First-principles data

When the cesium sodium magnesium iodide Cs3Na3MgI8 in R-3m is calculated with r²SCAN+rVV10, the first-neighbor distance r(Mg–I) is 2.99 Å, the first-neighbor distance r(Na–I) is 3.20 Å and the first-neighbor distance r(Cs–I) is 3.76 Å. We ran r²SCAN+rVV10 on In2PoS2 in I41md and found that its average volume per atom is 31.2 Å³ per atom. When RbSmS2 in R-3m is calculated with HSE (remark: 4f levels left out), the calculated band gap is 3.14 eV. When the silver tin fluoride AgSnF5 in C2/c is calculated with r²SCAN shifted to the HSE06 gap, the threshold energy for direct absorption of 1 per micrometer is 3.74 eV, the calculated E_onset − Eg is 0.47 eV, the threshold energy for direct absorption of 10 per micrometer is 6.91 eV, the direct-transition absorption coefficient α(589 nm) is 0.00 per μm and the limiting efficiency of a 0.5-micrometre-thick solar cell based on the direct absorption spectrum is 0.8 %.